We ran r2SCAN on Ga2ScSr (space group P4/mmm) and found that its partial DOS of Sr 4d states at EF per eV and Sr atom is 0.34, its partial DOS of Sc 3d states at EF per eV and Sc atom is 0.73, its partial DOS of Ga 4s states at EF per eV and Ga atom is 0.057 and its partial DOS of Ga 4p states at EF per eV and Ga atom is 0.36.
We ran r²SCAN+rVV10 on CePb2S4 (space group Pbam) and found that its mean net atomic charge of Pb from Bader analysis is 1.11 e, its mean net atomic charge of Ce from Bader analysis is 1.97 e and its mean net atomic charge of S from Bader analysis is -1.05 e.
When TaV3W4 (space group Pmmm) is calculated with r2SCAN, the elastic constant C44 is 95.2 GPa, the elastic constant C55 is 67.9 GPa and the elastic constant C66 is 46.8 GPa.
When GaInCaO4 (space group Cmcm) is calculated with r²SCAN shifted to the HSE06 gap, the absorption threshold for vertical transitions at α = 1 μm⁻¹ is 3.26 eV, the calculated absorption edge offset above Eg is 0.14 eV, the absorption threshold for vertical transitions at α = 10 μm⁻¹ is 4.32 eV, the optical absorption coefficient for vertical transitions at a wavelength of 589 nm is 0.00 per μm and the η_max of an ideal 0.5 μm thick solar cell (direct transitions only) is 2.3 %.
When Co2Mn4GeSi (space group P-4m2) is calculated with r2SCAN (remark: metallic, and in good metals electrons carry most of the heat), the B/G is 1.67, the longitudinal sound velocity is 5.69 km s⁻¹, the shear wave velocity is 3.28 km s⁻¹, the Debye-averaged speed of sound is 3.64 km s⁻¹, the Debye temperature TD is 474 K and the minimum lattice thermal conductivity is 1.3 W/(m·K).
When Pt5Pd4Ge4 (space group I4/m) is calculated with r2SCAN, the number of 4d electrons per palladium atom in filled states is 9.3, the barycentre of the filled part of the Pd 4d band referenced to the Fermi energy is -3.35 eV, the number of 5d electrons per platinum atom in filled states is 9.0, the barycentre of the filled part of the Pt 5d band referenced to the Fermi energy is -3.69 eV, the number of 4s electrons per germanium atom in filled states is 1.4 and the barycentre of the filled part of the Ge 4s band referenced to the Fermi energy is -9.92 eV.
We ran r2SCAN on Ga2Ni3 (space group R-3m) and found that its principal EFG component Vzz at the Ga site is 5.28 ×10²¹ V/m², its η of the EFG at Ga is 0.00, its magnitude of the Ga quadrupole coupling constant is 21.8 MHz and its maximum gallium nuclear quadrupole resonance (NQR) frequency is 10.9 MHz.
We ran r2SCAN on RhAuS2 (space group P2/c) and found that its number of 5d electrons per gold atom in filled states is 9.6, its occupied Au 5d band center relative to the valence band maximum is -3.66 eV, its number of 4d electrons per rhodium atom in filled states is 7.8, its occupied Rh 4d band center relative to the valence band maximum is -3.02 eV, its number of 3p electrons per sulfur atom in filled states is 4.4 and its occupied S 3p band center relative to the valence band maximum is -4.38 eV.
We ran r2SCAN on Ga2Ti4CN (space group P-3m1) and found that its number of 2p electrons per carbon atom in filled states is 3.3, its barycentre of the filled part of the C 2p band referenced to the Fermi energy is -3.49 eV, its number of 2p electrons per nitrogen atom in filled states is 4.1 and its barycentre of the filled part of the N 2p band referenced to the Fermi energy is -5.66 eV.
We ran r2SCAN on SnInCa2 (space group P4/mmm) and found that its reflectance at 450 nm is 45 %, its reflectance at 550 nm is 64 %, its reflectance at 633 nm is 71 % and its reflectance at 650 nm is 72 %.
When MnCu2Tl2Te4 (space group C2/m) is calculated with r²SCAN+rVV10, the barycentre of the filled part of the Mn 3d band referenced to the Fermi energy is -3.38 eV, the number of 5s electrons per tellurium atom in filled states is 1.8, the barycentre of the filled part of the Te 5s band referenced to the Fermi energy is -11.28 eV, the number of 5p electrons per tellurium atom in filled states is 4.5 and the barycentre of the filled part of the Te 5p band referenced to the Fermi energy is -2.74 eV.
We ran r2SCAN on Sr6GaRu2O12 (space group C2/m) and found that its partial DOS of Sr 4d states at EF per eV and Sr atom is 0.046, its partial DOS of Ga 4s states at EF per eV and Ga atom is 0.00, its partial DOS of Ga 4p states at EF per eV and Ga atom is 0.008, its partial DOS of Ru 4d states at EF per eV and Ru atom is 1.65 and its partial DOS of O 2p states at EF per eV and O atom is 0.13.
When Sn4PdRh2 (space group C2/m) is calculated with r2SCAN, the N(EF) is 0.32 per eV per atom.
We ran r²SCAN shifted to the HSE06 gap on NdP5O14 (space group P21/c) (remark: 4f levels left out) and found that its absorption threshold for vertical transitions at α = 1 μm⁻¹ is 8.13 eV, its calculated absorption edge offset above Eg is 0.59 eV, its absorption threshold for vertical transitions at α = 10 μm⁻¹ is 8.59 eV, its optical absorption coefficient for vertical transitions at a wavelength of 589 nm is 0.00 per μm and its η_max of an ideal 0.5 μm thick solar cell (direct transitions only) is 0.0 %.
We ran r2SCAN on ZnCuLaP2 (space group P3m1) and found that its elastic constant C11 is 172 GPa, its elastic constant C12 is 40.6 GPa, its elastic constant C13 is 52.2 GPa, its elastic constant C33 is 177 GPa, its elastic constant C44 is 21.2 GPa and its elastic constant C14 is 10.0 GPa.
We ran r²SCAN+rVV10 on C12H26Cl4N2O2Pt (space group P-1) and found that its average electron effective mass is 2.40 m₀.
When USr2KSe5 (space group Immm) is calculated with r²SCAN+rVV10, the electron DOS mass mde is 8.1 m₀, the NC (300 K) is 5.8e+20 cm⁻³, the energy distance to the next-lowest conduction band with the same spin orientation is 0.00 eV, the hole effective mass is 0.95 m₀, the DOS effective mass m*_DOS (holes) is 2.5 m₀ and the NV (300 K) is 9.8e+19 cm⁻³.
We ran r2SCAN on ordered Hf0.75Ti0.25V2 (space group Cm) and found that its number of 5d electrons per hafnium atom in filled states is 3.1, its barycentre of the filled part of the Hf 5d band referenced to the Fermi energy is -1.33 eV, its number of 3d electrons per titanium atom in filled states is 2.8, its barycentre of the filled part of the Ti 3d band referenced to the Fermi energy is -1.00 eV, its number of 3d electrons per vanadium atom in filled states is 4.0 and its barycentre of the filled part of the V 3d band referenced to the Fermi energy is -1.20 eV.
We ran r²SCAN+U+rVV10 shifted to the HSE06 gap on FeOF (space group Pmmn) and found that its a-axis refractive index at 589 nm is 2.01, its nb(589 nm) is 2.33 and its RI at 589 nm (along c) is 1.88.
We ran r²SCAN+rVV10 shifted to the HSE06 gap on TcAgKBr6 (space group P-31c) and found that its calculated absorption edge offset above Eg is 0.01 eV, its absorption threshold for vertical transitions at α = 10 μm⁻¹ is 2.33 eV, its optical absorption coefficient for vertical transitions at a wavelength of 589 nm is 0.00 per μm and its η_max of an ideal 0.5 μm thick solar cell (direct transitions only) is 14.5 %.
When C16H12N6O6 (space group P21/c) is calculated with r²SCAN+rVV10, the calculated lowest direct bandgap is 1.61 eV.
We ran r2SCAN on In5Ag5Ba2 (space group Pmmm) and found that its C_abs/V of a small sphere in water (400–700 nm) is 20 μm²/μm³ and its C_abs/V of a small sphere in water (700–1350 nm) is 4.9 μm²/μm³.
When CuPd2Ni2 (space group Cmmm) is calculated with r2SCAN, the net magnetization is 0.39 Bohr magnetons per atom.
When Cs3Bi2NpSe6 (space group C2/m) is calculated with r²SCAN+rVV10, the average electron effective mass is 0.64 m₀.
When Al11W4 (space group P-1) is calculated with r2SCAN, the Im ε_inter at ħω = 0.5 eV is 25, the Im ε_inter at ħω = 0.75 eV is 17, the Im ε_inter at ħω = 1 eV is 16, the Im ε_inter at ħω = 1.25 eV is 16, the Im ε_inter at ħω = 1.5 eV is 19 and the Im ε_inter at ħω = 2 eV is 19.
We ran HSE06 on MnAgTlCl5 (space group P-1) and found that its size of the largest magnetic moment inside any manganese atomic sphere is 4.37 Bohr magnetons, its size of the largest magnetic moment inside any silver atomic sphere is 0.37 Bohr magnetons and its size of the largest magnetic moment inside any chlorine atomic sphere is 0.14 Bohr magnetons.
When Fr2AgSbBr6 (space group Fm-3m) is calculated with r²SCAN + spin-orbit coupling, the spin-splitting energy ΔE (VB) is 0.00 meV, the valence-band spin-splitting coefficient α is 0.00 eV Å, the spin splitting of the conduction band is 0.00 meV and the SOC-induced spin-splitting parameter α (conduction band) is 0.00 eV Å.
We ran r2SCAN on In2RuY4 (space group C2/m) and found that its net magnetization is 0.00 Bohr magnetons per atom.
When ZnPt3Ni (space group C2/m) is calculated with r2SCAN, the mean net atomic charge of Ni from Bader analysis is 0.40 e, the mean net atomic charge of Pt from Bader analysis is -0.36 e and the mean net atomic charge of Zn from Bader analysis is 0.67 e.
We ran r2SCAN on Pd12Sn3Si (space group P4/mmm) and found that its N(EF) is 0.23 per eV per atom.
When Ga4PtSc5 (space group P4/mmm) is calculated with r2SCAN, the bulk modulus B0 is 94 GPa.
We ran r²SCAN+rVV10 on La8P3SeS4 (space group R-3m) and found that its reflectance at 450 nm is 25 %, its reflectance at 550 nm is 15 %, its reflectance at 633 nm is 6 % and its reflectance at 650 nm is 5 %.